DFT results

Compound	Space group	Theory	Computed band gap [eV]
AuAg4Sn	Pm	MS-PBEl	0.0